Calculated properties

formula  space group  case  functional  remark  ordinary weak-field Hall coefficient at 295 K (negative if electron-like) [×10⁻¹⁰ m³/C]
La₄Pb₃ intermetallic  No. 220  r2SCAN-optimized geometry  HSE06 + Boltzmann transport with a constant relaxation time  the same calculation in r2SCAN missed its lab check on Hall coefficients for a constant mean free path; its Fermi surface is small, so slight doping could change this greatly; it has a gap, or nearly one, in some functional, so may be no metal; the mean Hall coefficient's sign depends on the scattering that is assumed  466